Simulation summary

GGA-PBE gives BaMgSiO4 (space group P6_3, #173) a computed energy band gap of 3.97 eV.
r2SCAN meta-GGA predicts that ordered CrTa0.5Nb0.5O4 (space group Imm2, #44) has an enthalpy of formation of -2.77 eV/atom.
r2SCAN+rVV10 gives Na2CeI6 (space group R-3) a crystallographic density D_x of 4.43 g cm⁻³, an energy relative to competing phases of 26 meV/atom and an E_coh of 3.07 eV/atom.
r2SCAN meta-GGA predicts that Ni3Sn-type LaAl3 (space group P6_3/mmc, #194) has a volume per atom of 22.4 Å³ per atom.